DFT results

At the HSE06 level, the aluminum indium gallium antimonide AlIn₂Ga₃Sb₆ (space group P31m) (remark: doubtful: it includes the strain energy of another functional's geometry) shows an excess enthalpy over a mechanical mixture of P3m1 InGaSb₂ and P3m1 AlGaSb₂ of -2.382 meV/atom.
According to HSE06, the aluminum indium gallium antimonide Al₂InGa₃Sb₆ (space group P31m) (remark: doubtful: it includes the strain energy of another functional's geometry) has an excess enthalpy over a mechanical mixture of P3m1 InGaSb₂ and P3m1 AlGaSb₂ of -2.787 meV/atom.